- RbLiPbCl6 (space group P312), (11-20) face, 6.6 Å thick layer: HSE06 ionization energy 8.56 eV
- anti-CdI2-type dititanium oxide (space group P-3m1): r2SCAN density of states within about 0.4 eV of the Fermi level 0.359 states/eV per atom
- AlB2N3 (space group P63/mcm), ultrathin sheet, 2L: N12 electron affinity 1.59 eV
- TiTaAl4 (space group Cmcm): PBEsol (remark: without LO-TO splitting) highest zone-center phonon frequency 368 cm-1